Simulation summary

Formula & Symmetry & Method & Resistivity times mean free path along worst axis [×10⁻¹⁶ Ω m²] \\
\hline
Ti2Co2Zn & P4/mbm, tetragonal & r2SCAN & 15.2 \\
La3MgAg4 & P4/mmm & r2SCAN & 17.2 \\